crystal; case; theory; remark; transition level above valence band of amorphous InGa3Zn2O8 (0/-1) [eV]
oxygen interstitial close to the amorphous HfO₂/amorphous InGa₃Zn₂O₈ interface; 1.0 Å into the amorphous InGa₃Zn₂O₈ layer from interface #2, charge-+2 geometry bonded to 1 Hf + 1 In + 2 O, charge--2 geometry bonded to 2 Hf + 1 In; HISS; "one site in one model; a metastable level in HSE06; the glass itself may hold the carrier; the defect moves or rebonds away from this site; the same calculation in HSE06 missed its lab check"; 3.46